Computed values

Compound	System	Theory	Remark	z coordinate relative to the sheet's mid-plane [Å]	Atoms-in-molecules (AIM) charge on Ti [e]	Local magnetic moment on the Ti atom from Hirshfeld partitioning [μB]	M_tot [μB]	Minimum Ti–Ga separation [Å]	Minimum Ti–S separation [Å]
GaS monolayer, free-standing, with one top-side S point vacancy and one Ti atom	at its deepest site	r²SCAN+rVV10	a lower state that displaces an atom of the sheet isn't counted	0.06	1.17	0.00	0	2.47	2.61